Calculated properties

* Hg₄SeTe₃ (P4̄m2, No. 115), iodine atom occupying a selenium lattice site, 1 out of 4: r²SCAN unit cell dimension a 4.671 Å, c-axis lattice parameter 12.85 Å, mean dopant-site bond length (CN = 4) 3.188 Å, change in cell volume per atom 2.685 %
* TaPd₂ (Immm, No. 71), nickel atom occupying a palladium lattice site, 1 out of 18: r²SCAN unit cell dimension a 2.873 Å, unit-cell parameter b 3.822 Å, c-axis lattice parameter 8.416 Å, mean dopant-site bond length (CN = 12) 2.762 Å, change in cell volume per atom -0.852 %
* LaYRhCu (F4̄3m, No. 216): r²SCAN unit cell dimension a 7.058 Å, density ρ 7.448 g/cm^3, mean nearest-neighbour distance 3.056 Å, shortest nearest-neighbor distance 3.056 Å
* Sc₄Ir₂PdZn (R3̄m, No. 166): r²SCAN unit cell dimension a 4.600 Å, c-axis lattice parameter 22.57 Å
* rhombohedral perovskite LaNiO₃, phosphorus atom occupying a nickel lattice site, 1 out of 8: r²SCAN unit cell dimension a 5.466 Å, c-axis lattice parameter 13.10 Å, mean dopant-site bond length (CN = 6) 1.726 Å, change in cell volume per atom 1.644 %
* RuCo2Ni (P-6m2): r²SCAN unit cell dimension a 2.564 Å, c-axis lattice parameter 8.160 Å
* In₆P₅As (Pm, No. 6), silicon atom occupying a phosphorus lattice site (site 2 of 5), 1 out of 10: r²SCAN unit cell dimension a 7.276 Å, unit-cell parameter b 4.195 Å, c-axis lattice parameter 10.36 Å, mean dopant-site bond length (CN = 4) 2.571 Å, change in cell volume per atom 0.608 %
* Hf₂ZrTiO₈ (P4̄2m, No. 111), niobium atom occupying a titanium lattice site, 1 out of 4: HSE06 unit cell dimension a 5.064 Å, c-axis lattice parameter 5.049 Å, mean dopant-site bond length (CN = 4) 1.967 Å, change in cell volume per atom 0.551 %
* NiB₄O₇ (Cmcm, No. 63), silicon atom occupying a boron lattice site (site 2 of 2), 1 out of 16: PBEsol unit cell dimension a 10.95 Å, unit-cell parameter b 6.416 Å, c-axis lattice parameter 5.201 Å, mean dopant-site bond length (CN = 4) 1.616 Å, change in cell volume per atom 3.088 %
* Zr3AlN2 (P63/mmc): r²SCAN unit cell dimension a 3.227 Å, c-axis lattice parameter 19.82 Å
* RbKAuP (P21/m), Pb substituting for Au, 1 in 8: r²SCAN unit cell dimension a 6.270 Å, unit-cell parameter b 6.151 Å, c-axis lattice parameter 6.502 Å, mean dopant-site bond length (CN = 2) 2.747 Å, change in cell volume per atom 1.232 %
* C15 NbCo₂, bismuth atom occupying a niobium lattice site, 1 out of 8: r²SCAN unit cell dimension a 6.713 Å, mean dopant-site bond length (CN = 16) 2.881 Å, change in cell volume per atom 1.729 %
* BaHgSnS₄ (Ama2, No. 40): r²SCAN unit cell dimension a 10.95 Å, unit-cell parameter b 10.93 Å, c-axis lattice parameter 6.693 Å
* HfZr₂PtAu₂Al₃ (Amm2, No. 38), indium atom occupying a gold lattice site, 1 out of 8: r²SCAN unit cell dimension a 4.123 Å, unit-cell parameter b 11.70 Å, c-axis lattice parameter 6.810 Å, mean dopant-site bond length (CN = 9) 2.880 Å, change in cell volume per atom 0.760 %
* CuGeAsSe (R3m): r²SCAN unit cell dimension a 3.949 Å, c-axis lattice parameter 19.32 Å
* W3ReSe7Te (Pm), P substituting for Se (site 1 of 7), 14.3% P: r2SCAN+D3(BJ) unit cell dimension a 5.701 Å, unit-cell parameter b 3.304 Å, c-axis lattice parameter 13.17 Å, mean dopant-site bond length (CN = 3) 2.444 Å, change in cell volume per atom -2.066 %
* Ga2B5N6As (Cm): r²SCAN unit cell dimension a 9.472 Å, unit-cell parameter b 2.848 Å, c-axis lattice parameter 8.739 Å
* TiCu₂Al (P6₃/mmc, No. 194): r²SCAN unit cell dimension a 4.107 Å, c-axis lattice parameter 7.587 Å
* Ba2AgZn4Al3 (P-4m2), Cd substituting for Ag, 1 in 4: r²SCAN unit cell dimension a 4.642 Å, c-axis lattice parameter 10.61 Å, mean dopant-site bond length (CN = 4) 2.711 Å, change in cell volume per atom 0.426 %
* CaMgGe (P31m, No. 157): r²SCAN unit cell dimension a 7.309 Å, c-axis lattice parameter 4.476 Å
* Rb₃CrH₆ (Fm3̄m, No. 225), strontium atom occupying a rubidium lattice site (12-fold site), 1 out of 12: r²SCAN unit cell dimension a 8.752 Å, mean dopant-site bond length (CN = 12) 2.817 Å, change in cell volume per atom -2.664 %
* Mg₂Sc₂Ir₄B (I4/mmm, No. 139): r²SCAN unit cell dimension a 6.014 Å, c-axis lattice parameter 7.543 Å, density ρ 11.18 g/cm^3, mean nearest-neighbour distance 2.276 Å, shortest nearest-neighbor distance 2.056 Å
* Ba₆IrPt₂ (R3̄, No. 148), cobalt atom occupying an iridium lattice site, 1 out of 4: r²SCAN unit cell dimension a 7.857 Å, c-axis lattice parameter 22.34 Å, mean dopant-site bond length (CN = 6) 3.074 Å, change in cell volume per atom -0.438 %
* zinc metavanadate (Amm2, No. 38): r²SCAN unit cell dimension a 5.144 Å, unit-cell parameter b 5.380 Å, c-axis lattice parameter 9.646 Å
* Zn₆SSe₂Te₃ (P3m1, No. 156), arsenic atom occupying a selenium lattice site (site 2 of 2), 25% As-doped: r²SCAN unit cell dimension a 4.117 Å, c-axis lattice parameter 20.39 Å, mean dopant-site bond length (CN = 4) 2.474 Å, change in cell volume per atom -0.392 %
* MgZn5S5Se (P3m1): r²SCAN unit cell dimension a 3.874 Å, c-axis lattice parameter 19.00 Å
* Ba2LaRuO6 (P-1), Mg substituting for La, 1 in 4: PBEsol (remark: not the ground state) unit cell dimension a 5.933 Å, unit-cell parameter b 5.942 Å, c-axis lattice parameter 5.929 Å, mean dopant-site bond length (CN = 6) 2.180 Å, change in cell volume per atom -2.981 %
* Ga₄BP₄Sb, film with its surfaces parallel to the (112̄0) planes, thickness t ≈ 8 Å (ordered-cell indices): PBEsol unit cell dimension a 6.588 Å, unit-cell parameter b 15.96 Å, mean nearest-neighbour distance 2.259 Å, vertical distance between the top and bottom atoms 7.037 Å
* Ba₂HfOS₃ (Immm, No. 71), phosphorus atom occupying a sulfur lattice site (next to 1 Hf), 1 out of 15: r²SCAN unit cell dimension a 4.135 Å, unit-cell parameter b 5.055 Å, c-axis lattice parameter 16.34 Å, average distance from the dopant site to its nearest neighbor 2.647 Å, change in cell volume per atom 0.592 %
* La2Cu2O5 (Pbam), Co substituting for Cu, 1 in 8: r²SCAN unit cell dimension a 5.477 Å, unit-cell parameter b 10.49 Å, c-axis lattice parameter 3.892 Å, mean dopant-site bond length (CN = 4) 1.956 Å, change in cell volume per atom 0.524 %
* BaPbHf₂O₆ (Amm2, No. 38), indium atom occupying a lead lattice site, 1 out of 4: HSE06 unit cell dimension a 8.280 Å, unit-cell parameter b 5.861 Å, c-axis lattice parameter 5.938 Å, average distance from the dopant site to its nearest neighbor 2.232 Å, change in cell volume per atom -0.398 %
* Ti₂VCN₂ (I4/mmm, No. 139), molybdenum atom occupying a vanadium lattice site, 1 out of 5: r²SCAN unit cell dimension a 2.971 Å, c-axis lattice parameter 12.81 Å, mean dopant-site bond length (CN = 6) 2.158 Å, change in cell volume per atom 0.979 %